{"compound": "NiMnP₂O₇", "space_group": "C2", "system": "temperature: 300", "method": "Boltzmann equation in the hybrid HSE06", "mean width of the phonons, as a share of their frequency, at 300 K by the Boltzmann equation in HSE06 [%]": 8.85}
{"compound": "LuCu₄In", "space_group": "P6₃mc", "method": "r²SCAN", "root-mean-square Fermi velocity [10⁵ m/s]": 5.24, "plasma frequency along a [eV]": 2.07, "plasma frequency along b [eV]": 2.07, "plasma frequency along c [eV]": 2.84}
{"compound": "Rb2CrO3", "space_group": "Cmcm", "method": "r2SCAN+U", "density [g/cm³]": 3.77, "energy above competing phases [meV/atom]": 51}
{"compound": "La₉In₃C₂", "space_group": "P3̄m1", "method": "r²SCAN", "formation energy [eV/atom]": -0.48}
{"compound": "Ag2InAlO4", "space_group": "P-3m1", "method": "r2SCAN's bands fitted to HSE06's (with spin-orbit coupling)", "band gap of the bands used, in HSE06 with spin-orbit coupling [eV]": 2.03}
{"compound": "SrZrN2", "space_group": "P4/nmm", "system": "(001) surface", "method": "r2SCAN+rVV10", "surface energy [J/m2]": 1.07}
{"compound": "ThOTe", "space_group": "P4/nmm", "system": "gap: own, wavelength: 589, thickness: 500", "method": "r2SCAN with independent particles and HSEsol's gap", "spread of the onset of absorption between polarisations [eV]": 1.13, "absorption coefficient at 589 nm [per μm]": 5.87, "limiting solar efficiency of a film 500 nm thick [%]": 12.3, "electronic permittivity by independent particles": 9.80}
{"compound": "alpha-AlF₃", "method": "HSE", "lattice thermal conductivity along a at 300 K by the Boltzmann equation in HSE06 [W/(m K)]": 16.69, "lattice thermal conductivity along b at 300 K by the Boltzmann equation in HSE06 [W/(m K)]": 16.69, "lattice thermal conductivity along c at 300 K by the Boltzmann equation in HSE06 [W/(m K)]": 19.79, "free path beyond which half of the heat is carried at 300 K by the Boltzmann equation in HSE06 [nm]": 9.0, "mean lattice thermal conductivity with one isotope of each element at 300 K by the Boltzmann equation in HSE06 [W/(m K)]": 17.72, "share of the heat-carrying phonons' scattering that is by four-phonon collisions at 300 K by the Boltzmann equation in HSE06 [%]": 9.0, "experimental value": "AlF3 (phase not stated): thermal conductivity = 0.31 W/(m K) (cross-plane, 0.194-0.544 um film on sapphire)"}
{"compound": "ZnWO₄", "space_group": "P2/c", "method": "AMSET without the carriers' screening of phonons (r2SCAN's bands fitted to HSE06's, with spin-orbit coupling)", "share of polar phonons in the pure crystal's scattering of electrons at 900 K [%]": 99, "ratio of the best axis's peak power factor with electrons at 900 K by AMSET to the worst axis's at that doping": 1.5, "peak power factor with electrons at 900 K by AMSET along the best axis [μW/(cm K²)]": 2.1, "conductivity with 10¹⁹ electrons per cm³ at 900 K by AMSET [S/cm]": 1, "mobility with 10¹⁹ electrons per cm³ at 900 K by AMSET [cm²/(V s)]": 1}
{"compound": "Na₃Ga₃Te₂O₁₂ garnet", "method": "r²SCAN", "bulk modulus [GPa]": 114}
{"compound": "SrSbF₅", "space_group": "Pbcm", "method": "an optimally tuned hybrid with spin-orbit coupling", "theoretical band gap [eV]": 8.39}
{"compound": "brown phase BaNd₂CuO₅", "method": "r²SCAN", "formation energy [eV/atom]": -2.88}
{"compound": "(0 1 0) Pr₂Ga surface", "space_group": "Pnma", "method": "r2SCAN+rVV10", "surface energy [J/m2]": 1.07}
{"compound": "CaAlTaO₅", "space_group": "C2/c", "method": "HSE", "theoretical band gap [eV]": 5.61}
{"compound": "SrNi₃Ga₂", "space_group": "Cmmm", "method": "r²SCAN", "bulk modulus [GPa]": 108}
{"compound": "Hf(CN₂)₂", "space_group": "Pbcn", "method": "r²SCAN", "lattice thermal conductivity in its best direction at 300 K by the Boltzmann equation in r2SCAN [W/(m K)]": 2.76, "rise in the lattice thermal conductivity in r2SCAN at 300 K with one isotope of each element [%]": 0.29}
{"compound": "(1 1 4) Ba₃Au₄Sn₄ surface", "space_group": "Immm", "method": "r²SCAN", "surface energy [J/m2]": 0.56}
{"compound": "orthorhombic BaNb₂O₆", "space_group": "C222₁", "method": "r²SCAN", "share of the positive part of the expansion at 300 K that modes with a negative Grüneisen parameter cancel, by r2SCAN [%]": 3, "mean linear thermal expansion at 300 K in the full quasi-harmonic approximation by r2SCAN [10⁻⁶/K]": 9.9, "thermal pressure coefficient from 300 to 1000 K by r2SCAN [MPa/K]": 2.78}
{"compound": "CsZnScTe₃", "space_group": "Cmcm", "method": "r2SCAN+rVV10", "theoretical band gap [eV]": 1.24}
{"compound": "Ag2ZnSiS4", "space_group": "Pc", "method": "HSE", "theoretical least direct gap [eV]": 3.10, "theoretical band gap with spin-orbit coupling [eV]": 2.99, "experimental value": "optical gap = 3.28 eV, band gap = 3.28 eV (monoclinic, direct)"}
{"compound": "(1 1 0) Fe₃Al₂Si₄ surface", "space_group": "Cmcm", "system": "NSP calculation", "method": "r²SCAN", "surface energy [J/m2]": 1.93}
{"compound": "(2 1 1) Li₂Pd₃B surface", "space_group": "P4₃32", "method": "r²SCAN", "surface energy [J/m2]": 1.37}
{"compound": "Sr₂GeSe₂S₂", "space_group": "Ama2", "method": "r²SCAN", "volume [Å³/atom]": 27.2}
{"compound": "BaSn₂O₅", "space_group": "Pbam", "method": "r²SCAN", "shear modulus [GPa]": 54, "Young's modulus [GPa]": 141}